Computed values

* tetragonal Ni8Bi8SI (P4), r2SCAN-optimized geometry: r2SCAN meta-GGA areal ballistic conductance for transport normal to the (001) plane 0.432 ×10¹⁵ S/m², areal ballistic conductance for transport normal to the (100) plane 0.138 ×10¹⁵ S/m², areal ballistic conductance for transport normal to the (110) plane 0.147 ×10¹⁵ S/m², areal ballistic conductance for transport normal to the (101) plane 0.402 ×10¹⁵ S/m², areal ballistic conductance for transport normal to the (111) plane 0.378 ×10¹⁵ S/m²
* orthorhombic intermetallic LaNiGa2 (Cmmm), after r2SCAN structural relaxation, unit cell with a < c < b: LAK areal ballistic conductance for transport normal to the (001) plane 0.672 ×10¹⁵ S/m², areal ballistic conductance for transport normal to the (100) plane 0.598 ×10¹⁵ S/m², areal ballistic conductance for transport normal to the (010) plane 0.224 ×10¹⁵ S/m², areal ballistic conductance for transport normal to the (110) plane 0.585 ×10¹⁵ S/m², areal ballistic conductance for transport normal to the (101) plane 0.657 ×10¹⁵ S/m², areal ballistic conductance for transport normal to the (011) plane 0.656 ×10¹⁵ S/m²
* orthorhombic yttrium aluminum germanide (Y2AlGe3) (Pnma), r²SCAN meta-GGA geometry, axes labelled c, a, b from longest to shortest: HSE06 hybrid DFT areal ballistic conductance for transport normal to the (111) plane 0.270 ×10¹⁵ S/m²
* rhombohedral lithium barium magnesium silicide (Li2BaMg2Si2) (R-3m), r2SCAN-optimized geometry: r2SCAN meta-GGA (remark: its Fermi surface is small, so slight doping could change this greatly; it has a gap, or nearly one, in some functional, so may be no metal) areal ballistic conductance for transport normal to the (0001) plane 0.0255 ×10¹⁵ S/m², areal ballistic conductance for transport normal to the (10-10) plane 0.0271 ×10¹⁵ S/m², areal ballistic conductance for transport normal to the (11-20) plane 0.0271 ×10¹⁵ S/m², areal ballistic conductance for transport normal to the (10-11) plane 0.0270 ×10¹⁵ S/m²